DFT results

HSE06 ΔSCF on r2SCAN+rVV10 geometries predicts that a surface Mg atom (bonded to 3 O, and to C of the adsorbate; 0.5 Å above the adsorbate-free surface's top heavy atom) beside the adsorbed product of the step AlMe3 → AlMe2* + Me* on clean MgO(100) surface (surface coverage 0.71 nm⁻²) (remark: its lab check passed, but had no case like this; the product may have lower forms) has an E<sub>B</sub>(Mg 2p3/2) − E<sub>B</sub>(substrate Mg 2p3/2) of -0.10 eV.